First-principles data

DFT-PBEsol gives MgLaAg$_{2}$Zn$_{2}$ (space group P$\bar{3}$m1) a bulk modulus B$_{0}$ of 71 GPa.
WC gives silver aluminium sulfide (AgAlS$_{2}$) (space group P3m1) ((11$\bar{2}$0) biaxial strain, ε = -0.8%) an E$_{strain}$ of 1.319 meV atom⁻¹ and a mean in-plane stress σ$_{∥}$ (positive = tensile) of -1.478 GPa.
HISS+SOC gives As$_{5}$P$_{3}$ (space group P3m1) ([11$\bar{2}$0] axis strained uniaxially by +2%) a calculated E$_{g}$ of 0.00 eV.
GAM gives LaIrGa$_{5}$ (space group P4/mmm) a formation energy per atom of -0.55 eV atom⁻¹.